First-principles data

crystal	case	method	remark	average high-frequency dielectric constant ε$_∞$
monoclinic (P21/c) ZrO$_2$ where Y and Sc occupy 3.12% and 3.12% of the cation sites and compensating vacancies occupy 1.56% of the O sites	unstressed, disorder represented by a single Zr$_{30}$YScO$_{63}$ quasirandom cell	LDA	not checked against measurements	5.22